Simulation summary

| crystal | space group | system | functional | result | lab value |
|---|---|---|---|---|---|
| PbCrF6 | R-3 | - | MS-B86bl | magnetic moment per atom 0.25 Bohr magnetons per atom | - |
| zirconium hafnium nitride ZrHf₂N | P4/nmm, #129 | - | vdW-DF2 | ΔHf -0.85 eV per atom | - |
| magnesium zinc gallium oxide MgZnGa₄O₈ | Amm2, #38 | - | DFT-HSE06 | computed direct band gap 4.295 eV; median energy of optical excitations 11.69 eV | Zn0.5Mg0.5Ga2O4 (alloy, spinel, Fd-3m): optical gap = 4.75 eV (single crystal, pseudo-direct, optical absorption) |
| C₄H₄Cl₂HgN₂O | P2₁/c, #14 | P = 6 GPa | SCAN+rVV10 | computed direct band gap 3.146 eV | - |